DFT results

- SnTeS4 in P2/m: r2SCAN+rVV10 bulk/shear modulus ratio 1.70, longitudinal speed of sound 3.66 km s⁻¹, shear-wave speed cs 2.10 km s⁻¹, Debye velocity 2.33 km s⁻¹, TD 241 K, minimal lattice thermal conductivity (k_min) 0.53 W/mK
- AuSc3C in P-6: DFT (r2SCAN) interband contribution to ε2 at 0.5 eV 16, interband contribution to ε2 at 0.75 eV 19, interband contribution to ε2 at 1 eV 22, interband contribution to ε2 at 1.25 eV 32, interband contribution to ε2 at 1.5 eV 22, interband contribution to ε2 at 2 eV 14
- Pd8Au2Se in Imm2: DFT (r2SCAN) volume 16.2 A^3/atom
- Ni4CoNb in F-43m: DFT (r2SCAN) ⟨q_Bader⟩(Nb) 1.35 e, ⟨q_Bader⟩(Co) 0.08 e, ⟨q_Bader⟩(Ni) -0.36 e